- iron substituting for tungsten next to one hydrogen adatom in free-standing monolayer 2H-WSe<sub>2</sub>: HSE06 (remark: the same atoms are lower as another defect; a hybrid suits the metal reservoir poorly; not checked against measurements) formation energy when neutral (from bcc Fe, H2 gas and bcc W) 3.25 eV
- P on S's site beside a vacancy of S across the layer in free-standing monolayer 2H-MoS<sub>2</sub>: rev-vdW-DF2 (remark: not checked against measurements) formation energy when neutral (from black P and α-S) 4.70 eV
- lateral S divacancy within one S sublayer of unsupported monolayer 2H-WS<sub>2</sub>: r2SCAN+rVV10 (remark: not checked against measurements) charge-neutral formation energy, α-S reference 6.18 eV, E^f(q = 0) at the W-rich limit 3.63 eV, E^f(q = 0) at the S-rich limit 6.18 eV
- freestanding monolayer 2H-MoSe<sub>2</sub> with CN at the Se site: r2SCAN+rVV10 (remark: a lower bound, as the guest's own compounds aren't counted; not checked against measurements) charge-neutral formation energy, Mo-rich limit, C from graphite, N from the N<sub>2</sub> molecule 2.20 eV, charge-neutral formation energy, Se-rich limit, C from graphite, N from the N<sub>2</sub> molecule 3.22 eV